Calculated properties

Calculations on trigonal MnY6Ge2S14 (P3) with r2SCAN yield an energy above the hull (EAH) of 0.0 meV atom⁻¹, a crystal binding energy relative to isolated atoms of 5.13 eV atom⁻¹ and a density of 4.03 g/cm³. In the lab, MnY6Ge2S14 (hexagonal, P63) shows a density of 4.11 g/cm³ (calculated from X-ray cell).

With r²SCAN+rVV10, we obtain for the (11-1) surface of C12H8Hg2I4N6 (P-1) (ending in H (out of CH3) over CH2 (out of CH3) and 2 C) a surface energy per unit area of 0.15 J/m².

Calculations on a S-on-Se substitution in trigonal ScAgP2Se6 (P-31c) (under the most favorable growth conditions for the defect) with r²SCAN+rVV10 with HSE06 band edges (remark: further charges may be stable) yield a defect formation energy at mid-gap of 0.04 eV.

With HSE06, we obtain for Pd diffusing interstitially in 3C-SiC (q=+1, unpaired electrons: 1) an E_mig for 3D diffusion of 1.52 eV.

With r²SCAN with HSE06 band edges, we obtain for Si on Al's site in FeAl3 (P42/mnm) (site 8j at 0.34 0.34 0.26, in the growth that favours it most) (remark: further charges may be stable) a formation energy at the VBM for charge state +1 of -0.30 eV and a formation energy at the VBM for charge state 0 of 0.35 eV.

With HSE06, we obtain for the (100) surface of V3O7 (C2/c) (ending in O over O and VO, from the bulk band edges) an ionization energy of 7.59 eV.

With r²SCAN+rVV10, we obtain for the interchange of one O atom and one S atom in monoclinic B2S2O9 (C2) (charge: 0) (remark: ends as another defect, in which an exchanged atom lies far from the site that it was given) a formation energy of a pair of neighbouring anti-site defects of 11.23 eV.

Calculations on the (0001) surface of Ca2NiAl3 (P63/mmc) (ending in Ni over Ca) with r2SCAN yield a workfunction of 2.42 eV.